r2SCAN meta-GGA gives Mg₆Pd₁₆Si₇ (space group Fm3̄m, #225) an electrons per atom (filled shells, Pd 4d) of 9.4, a band centre from the Fermi level (filled shells, Pd 4d) of -3.63 eV, an electrons per atom (filled shells, Si 3p) of 3.1 and a band centre from the Fermi level (filled shells, Si 3p) of -4.16 eV. r2SCAN+U+rVV10 predicts that Tl₃Mn₂Cl₂F₅ (space group I4/mmm, #139) has an electrons per atom (filled shells, Tl 6s) of 1.9, a band centre from the valence band top (filled shells, Tl 6s) of -3.11 eV, an electrons per atom (filled shells, Tl 6p) of 0.6, a band centre from the valence band top (filled shells, Tl 6p) of -3.60 eV, an electrons per atom (filled shells, Mn 3d) of 5.1 and a band centre from the valence band top (filled shells, Mn 3d) of -2.07 eV. r2SCAN meta-GGA gives Ni₂CoGe (space group I4/mmm, #139) an electrons per atom (filled shells, Ge 4p) of 3.2 and a band centre from the Fermi level (filled shells, Ge 4p) of -4.96 eV. r2SCAN meta-GGA gives LaSc2 (space group C2/m) an electrons per atom (filled shells, La 5d) of 2.7, a band centre from the Fermi level (filled shells, La 5d) of -1.07 eV, an electrons per atom (filled shells, La 4f) of 0.1, a band centre from the Fermi level (filled shells, La 4f) of -0.54 eV, an electrons per atom (filled shells, Sc 3d) of 1.7 and a band centre from the Fermi level (filled shells, Sc 3d) of -0.73 eV. r2SCAN meta-GGA gives PdPtCuAl (space group Pmmm, #47) an electrons per atom (filled shells, Pd 4d) of 9.4, a band centre from the Fermi level (filled shells, Pd 4d) of -3.57 eV, an electrons per atom (filled shells, Pt 5d) of 9.1, a band centre from the Fermi level (filled shells, Pt 5d) of -3.71 eV, an electrons per atom (filled shells, Cu 3d) of 9.7 and a band centre from the Fermi level (filled shells, Cu 3d) of -2.72 eV. r2SCAN+U predicts that Ca₂Mn₂Si₄O₁₁(OH)₄·2H₂O (space group C2, #5) has an electrons per atom (filled shells, O 2p) of 5.1 and a band centre from the valence band top (filled shells, O 2p) of -4.27 eV. r2SCAN meta-GGA predicts that MgWB₄ (space group P6/mmm, #191) has an electrons per atom (filled shells, W 5d) of 4.8, a band centre from the Fermi level (filled shells, W 5d) of -4.62 eV, an electrons per atom (filled shells, B 2p) of 2.7 and a band centre from the Fermi level (filled shells, B 2p) of -5.75 eV. r2SCAN meta-GGA gives NaBS4O14 (space group P21/c) an electrons per atom (filled shells, B 2p) of 1.1, a band centre from the valence band top (filled shells, B 2p) of -7.41 eV, an electrons per atom (filled shells, S 3p) of 1.4, a band centre from the valence band top (filled shells, S 3p) of -6.43 eV, an electrons per atom (filled shells, O 2p) of 4.8 and a band centre from the valence band top (filled shells, O 2p) of -2.84 eV. r2SCAN meta-GGA gives ZrNbAl4 (space group F-43m) an electrons per atom (filled shells, Zr 4d) of 3.2, a band centre from the Fermi level (filled shells, Zr 4d) of -2.24 eV, an electrons per atom (filled shells, Nb 4d) of 4.5, a band centre from the Fermi level (filled shells, Nb 4d) of -2.05 eV, an electrons per atom (filled shells, Al 3p) of 2.3 and a band centre from the Fermi level (filled shells, Al 3p) of -4.28 eV. r2SCAN meta-GGA gives TaNb2Ge (space group I-4) an electrons per atom (filled shells, Ge 4p) of 3.0 and a band centre from the Fermi level (filled shells, Ge 4p) of -3.57 eV. r2SCAN meta-GGA gives Ni₄Pt₅ (space group I4/mmm, #139) an electrons per atom (filled shells, Ni 3d) of 8.7, a band centre from the Fermi level (filled shells, Ni 3d) of -2.32 eV, an electrons per atom (filled shells, Pt 5d) of 9.0 and a band centre from the Fermi level (filled shells, Pt 5d) of -3.57 eV. r2SCAN+rVV10 gives Al2Si4O10(O2) (space group P-1) an electrons per atom (filled shells, Al 3p) of 0.6, a band centre from the valence band top (filled shells, Al 3p) of -4.83 eV, an electrons per atom (filled shells, Si 3p) of 0.9, a band centre from the valence band top (filled shells, Si 3p) of -5.64 eV, an electrons per atom (filled shells, O 2p) of 5.1 and a band centre from the valence band top (filled shells, O 2p) of -3.77 eV. r2SCAN+rVV10 gives Cs₂KCl₃ (space group P3̄m1, #164) an electrons per atom (filled shells, Cs 5p) of 6.0, a band centre from the valence band top (filled shells, Cs 5p) of -5.86 eV, an electrons per atom (filled shells, K 3p) of 6.0, a band centre from the valence band top (filled shells, K 3p) of -10.88 eV, an electrons per atom (filled shells, Cl 3p) of 5.8 and a band centre from the valence band top (filled shells, Cl 3p) of -0.33 eV. r2SCAN+rVV10 predicts that C₁₃H₁₃AgN₄O₃S (space group P1̄, #2) has an electrons per atom (filled shells, N 2p) of 3.3, a band centre from the valence band top (filled shells, N 2p) of -4.59 eV, an electrons per atom (filled shells, H 1s) of 0.7, a band centre from the valence band top (filled shells, H 1s) of -6.32 eV, an electrons per atom (filled shells, S 3p) of 1.4 and a band centre from the valence band top (filled shells, S 3p) of -6.53 eV. r2SCAN meta-GGA gives La4Ag3Au (space group Pmm2) an electrons per atom (filled shells, La 5d) of 2.2, a band centre from the Fermi level (filled shells, La 5d) of -1.72 eV, an electrons per atom (filled shells, La 4f) of 0.1, a band centre from the Fermi level (filled shells, La 4f) of -1.78 eV, an electrons per atom (filled shells, Ag 4d) of 9.7 and a band centre from the Fermi level (filled shells, Ag 4d) of -5.27 eV. r2SCAN meta-GGA gives Pd₈BiP₂ (space group C2/m, #12) an electrons per atom (filled shells, P 3p) of 3.5 and a band centre from the Fermi level (filled shells, P 3p) of -5.51 eV.